Task: estimate the r²SCAN result for NiPdS2 [P-4m2, no. 115].
Answer: ΔHf -0.44 eV/atom